Simulation summary

According to r2SCAN+D3(BJ), C6H6N2OSe2 [#4] (on the lattice of C6H6N2OS2) has a harmonic average of the effective mass of holes over crystal directions of 1.970 m0.

According to r2SCAN0, CrNiF6 [#148] (-3% biaxial strain in the (0001) plane) has a calculated band-gap energy of 3.68 eV.

According to DSH, C3ClN [#11] (at 3 GPa) has a calculated E_g^dir of 5.945 eV.

According to HSE, U2NiAgSn2 [#187] (remark: doubtful: it includes the strain energy of another functional's geometry) has a heat of formation of -0.32 eV/atom.